Q: What does TASK give for Tb2MgS4 (Cmc2_1) (remark: 4f levels left out)?
A: The calculated TASK lowest direct band gap minus fundamental band gap is 0.43 eV.